DFT results

With transition-state theory on r²SCAN+rVV10 (no better than guessing on published processes), we obtain for the initial uptake of dicarbonyl(cyclopentadienyl)(ethyl)ruthenium after the inhibitor (dimethylamino)trimethylsilane (100 Pa; a full layer wherever it stays) on Cu(111) (bare) versus SiOCH, represented by methylated amorphous SiO2 with 2.8 Si–CH3 and 1.4 OH per nm² (precursor supplied at 10 Pa) (remark: this method missed its lab check on sticking probabilities; first steps on ideal surfaces, not a film's selectivity; one patch of a glass that a learned potential made; the limits are for a further step that takes 1 s or no time; the slab may have a lower form; this approach missed its lab check on selectivity; uptake on Cu(111) may be too low) a minimum log10 ratio of the uptake rate on Cu(111) to that on SiOCH at 150 °C of 15.1, a minimum log10 ratio of the uptake rate on Cu(111) to that on SiOCH at 250 °C of 9.2, a minimum log10 ratio of the uptake rate on Cu(111) to that on SiOCH at 350 °C of 7.4, an upper limit of log10 of the uptake rate on Cu(111) over that on SiOCH at 150 °C of 19.8, an upper limit of log10 of the uptake rate on Cu(111) over that on SiOCH at 250 °C of 16.2 and an upper limit of log10 of the uptake rate on Cu(111) over that on SiOCH at 350 °C of 13.7.